Calculated properties

Q: What does r2SCAN+rVV10 give for K₂NaInP₂ in #72 (species: H2O, start: crystal)?
A: The energy liberated on incorporation of H₂O is 1.74 eV per molecule and the H₂O uptake by weight in the first reaction step is 6.5 %.

Q: What does optB86b-vdW give for Si₄HBr in #10 (species: H2O O2)?
A: The energy liberated on incorporation of H₂O is 1.93 eV per molecule, the H₂O uptake by weight in the first reaction step is 69.9 %, the energy liberated on incorporation of O₂ is 8.65 eV per molecule and the O₂ uptake by weight in the first reaction step is 62.1 %.